First-principles data

formula	space group	functional	result
GaCoLa2	#160	DFT (r2SCAN)	cell volume per atom 24.8 A^3/atom
Heusler InPd2Sc	-	DFT (r2SCAN)	lowest optical-branch frequency at the BZ center (negative for an imaginary mode) 93.17 cm^-1